First-principles data

Within r2SCAN+rVV10, triclinic C16H16CuN4O8 in P-1 is found to have a saturation magnetisation μ_0M_s of 0.029 T.

tetragonal FeLaNSi in P4/nmm was studied in DFT-r2SCAN, where its saturation magnetisation μ_0M_s equals 0.36 T and its electron spin polarisation at εF equals 65 %.

Within r2SCAN+U, Cu6MnO8 in Fm-3m is found to have a saturation magnetisation μ_0M_s of 0.14 T and an electron spin polarisation at εF of -5 %.

Sc3Si in P42/n was studied in DFT-r2SCAN, where its saturation magnetisation μ_0M_s equals 0.17 T and its electron spin polarisation at εF equals 3 %.